DFT results

Li2Mg3As2Te in #123 / PET-OMAD-S (machine-learned potential) / enthalpy of formation -0.6 eV per atom
Ni3Cd3Te4 in #6 / PET-OMat-S (machine-learned potential) / enthalpy of formation -0.1 eV per atom
CdZn4Se3Te2 in R3m / PBEsol / enthalpy of formation -0.5 eV per atom
Ga2CO in #156 / SevenNet-l3i5 (machine-learned potential) / enthalpy of formation -0.5 eV per atom